| Compound | Method | Remark | ΔE_rxn (species adsorbed separately) [eV] |
|---|---|---|---|
| dissociation of adsorbed Al(CH3CH(CH2)CH3)2Br into adsorbed Al(CH3CH(CH2)CH3)2 and Br on Al-terminated Al3Ti(110) | rev-vdW-DF2 | this method puts whole depositions too far uphill | -0.06 |